Calculated properties

| Formula | Case | Theory | Remark | Result |
|---|---|---|---|---|
| pristine (111) face of Cu$_2$O | ordered monolayer of the thiol C11H22S (R-SH → RS* + H*, R = undec-10-enyl, H* on a surface anion) | BEEF-vdW on rev-vdW-DF2 geometries | this kind of calculation missed its lab check; a non-stoichiometric surface may be more stable; at one density or more, the molecules pull a cation off the surface, and may etch it; at one density or more, includes a rearrangement of the surface | packing density with the lowest energy per molecule (out of 3.23 and 4.84) 3.23 molecules/nm² |
| α-quartz SiO$_2$(0001) slab with a geminal hydroxyl coverage of 9.7 OH/nm² | ordered monolayer of the aminosilane C10H17NSi (O-H* + R-SiMe2(NMe2) → O-SiMe2R* + HNMe2, R = phenyl) | BEEF-vdW on rev-vdW-DF2 geometries | this kind of calculation missed its lab check; at one density or more, includes a rearrangement of the surface | packing density with the lowest energy per molecule (out of 1.95, 2.44 and 3.25) 1.95 molecules/nm² |
| bare Cu(100) | ordered monolayer of the thiol C6H6S (R-SH → RS* + ½ H2, R = phenyl) | BEEF-vdW on rev-vdW-DF2 geometries | this kind of calculation missed its lab check; without the metal adatoms that real thiolates bind | packing density with the lowest energy per molecule (out of 3.94, 4.51 and 5.26) 3.94 molecules/nm² |
| ($\bar{1}$11) face of bare monoclinic HfO$_2$ | ordered monolayer of the amine C4H11N (R-NH2 → RNH2*, R = butyl) | optB88-vdW on rev-vdW-DF2 geometries | this kind of calculation missed its lab check | packing density with the lowest energy per molecule (out of 2.29 and 4.58) 2.29 molecules/nm² |
| bare anatase TiO2(101) | ordered monolayer of the sulfonic acid C6H6O3S (R-SO3H → RSO3* + H*, R = phenyl, H* on a surface anion) | rev-vdW-DF2 | this kind of calculation missed its lab check | packing density with the lowest energy per molecule (out of 2.58, 3.45 and 5.17) 2.58 molecules/nm² |
| pristine (111) facet of Au | ordered monolayer of the phosphonic acid C10H6F17O3P (R-PO(OH)2 → RPO3H* + ½ H2, R = 1H,1H,2H,2H-perfluorodecyl) | BEEF-vdW on rev-vdW-DF2 geometries | this kind of calculation missed its lab check; without the herringbone reconstruction | packing density with the lowest energy per molecule (out of 2.29, 2.75 and 3.43) 2.75 molecules/nm² |